DFT results

## hexagonal La2O3 in P-3m1, Cr on La's site, charge +1, spin 1, about C3v symmetry, nucleus: Cr with 4 O at 1.77 to 1.82 Å, part of the defect and with the most spin
PBEsol on HSE06 geometries results
remark: not checked against measurements
C_Q(⁵³Cr): -2.50 MHz